Calculated properties

According to r2SCAN with half a core hole, an O atom (neighbours Ga at 1.84 Å (which has 4 O), In at 2.03 Å (4 O), In at 2.23 Å (4 O); 3.54 Å from the defect) at an O vacancy (charge 0; the missing O was bonded to 1 In and 2 Ga; nearest metals In at 1.6 Å, Ga at 1.7 Å, Ga at 2.4 Å, Ga at 3.2 Å and Ga at 3.7 Å) in amorphous In-Ga oxide (In:Ga = 1:2) (1 eV broadening, energy scale calibrated to ZnO's measured peak) (remark: such values missed their lab check; a learned potential made the glass) has an E_onset (O K-edge, σ = 0.25 Mb) of 531.25 eV, an O K-edge XAS centroid (528–548 eV) of 538.52 eV, an O K-edge XANES peak energy (peak 1 of 3) of 533.0 eV, an O K-edge NEXAFS peak energy (2nd peak out of 3) of 536.5 eV and an O K-edge XANES peak position (peak 3 of 3) of 537.8 eV.
At the r2SCAN with a full core hole level, an O atom (neighbours Ga at 1.87 Å (which has 4 O), Zn at 2.01 Å (4 O), Zn at 2.08 Å (4 O), In at 2.30 Å (6 O)) in a-InGaZnO4 cooled at a rate of 270 × 10¹² K/s (defect-free, quenched sample 5, 1 eV broadening, energy scale calibrated to ZnO's measured peak) (remark: such values missed their lab check; a learned potential made the glass) shows an E_onset (O K-edge, σ = 0.25 Mb) of 532.53 eV, an O K-edge XAS centroid (528–548 eV) of 538.27 eV and an O K-edge NEXAFS peak energy (sole peak) of 535.2 eV.
At the r2SCAN with a full core hole level, an O atom (neighbours Ga at 1.91 Å (which has 5 O), In at 2.05 Å (5 O), In at 2.05 Å (5 O)) in amorphous In-Ga-Zn-O (In:Ga:Zn = 2:3:1) (defect-free, quenched sample 4, 1 eV broadening, energy scale calibrated to ZnO's measured peak) (remark: such values missed their lab check; a learned potential made the glass) shows an E_onset (O K-edge, σ = 0.25 Mb) of 531.67 eV, an O K-edge XAS centroid (528–548 eV) of 538.58 eV, an O K-edge XANES peak energy (peak 1 of 3) of 533.4 eV, an O K-edge NEXAFS peak energy (2nd peak out of 3) of 538.9 eV and an O K-edge XANES peak position (peak 3 of 3) of 546.4 eV.
According to r2SCAN with a full core hole, an O atom (neighbours Ga at 1.84 Å (which has 4 O), Ga at 1.84 Å (4 O), Zn at 1.96 Å (5 O)) in amorphous In-Ga-Zn-O (In:Ga:Zn = 1:4:1) (defect-free, quenched sample 6, rearranged to a lower form, 1 eV broadening, energy scale calibrated to ZnO's measured peak) (remark: such values missed their lab check; a learned potential made the glass) has an E_onset (O K-edge, σ = 0.25 Mb) of 532.81 eV, an O K-edge XAS centroid (528–548 eV) of 538.77 eV, an O K-edge XANES peak energy (peak 1 of 2) of 535.2 eV and an O K-edge NEXAFS peak energy (2nd peak out of 2) of 545.9 eV.